First-principles data

Q: What does GGA-PBEsol give for a neutral Mg-on-Ge antisite (MgGe) in MgGa2GeN4 in #25 (32-site supercell)?
A: The average outward breathing displacement of the defect's nearest neighbours is 0.139 angstrom and the displacement d_max of the most displaced host atom is 0.168 angstrom.

Task: estimate the r2SCAN+rVV10 result for the (001) facet of MgPb in #12 (21.4 Å slab).
Answer: DOS near EF (about ±0.2 eV) 0.410 states/eV per atom

Q: What does PET-OMAD-S+D3(BJ) (machine-learned potential) give for a sheet of MoSeTe in Cm (3 layers)?
A: The cleavage energy Ecl is 0.90 J m-2.

Task: estimate the r²SCAN result for the (0001) facet of β-tritin tetranitride (8.7 Å slab) (remark: doubtful: it includes the strain energy of another functional's geometry).
Answer: E_surf 1.83 J m-2

Task: estimate the PW91 result for delta′-niobium(III) nitride in #194.
Answer: DOS near EF (about ±0.4 eV) 0.212 states/eV per atom

Q: What does PBE0@PBE give for LaTaO4 in C2/c?
A: The theoretical Eg is 6.63 eV.

Task: estimate the r²SCAN result for the (100) facet of TiW3 in #12 (4.5 Å slab).
Answer: DOS near EF (about ±0.2 eV) 1.360 states/eV per atom

Measurements on SnS2 (berndtite, P-3m1) find a formation enthalpy of -40 kcal/mol.
Task: estimate the DFT-LDA result for stannic sulfide in #227 (remark: doubtful: it includes the strain energy of another functional's geometry).
Answer: enthalpy of formation -0.51 eV/atom

Q: What does GGA-PBEsol give for the (100) facet of YAl3N4 in #12 (4.9 Å slab) (remark: doubtful: it includes the strain energy of another functional's geometry)?
A: The E_surf is 2.43 J m-2.

Task: estimate the PET-OMat-S (machine-learned potential) result for Pd2BC2 in #139.
Answer: volume 11.3 Å³/atom

Q: What does r²SCAN give for the (010) facet of InGa3AsPSb2 in #8 (6.3 Å slab) (remark: doubtful: it includes the strain energy of another functional's geometry)?
A: The E_surf is 0.60 J m-2.

Q: What does GGA-PBE give for PbSnCl4 in #166?
A: The lattice parameter a is 4.958 angstrom, the c is 24.28 angstrom, the crystallographic density Dx is 4.508 g/cm³, the average nearest-neighbor distance is 3.020 angstrom and the mean nearest-neighbour (NN) distance of tin for a coordination number of 8 is 3.022 angstrom.